ωB97X-D3(BJ) run on intermediate complex in the ligand exchange TiBr4 + Ga(CH3)3 → Ti(CH3)Br3 + Ga(CH3)2Br in the gas phase, S = 0, new bonds formed and old bonds not yet broken finished: Ga–Br separation for the bond created by the reaction = 2.51 Å, Mayer bond order of the new Ga–Br bond made by the reaction = 0.41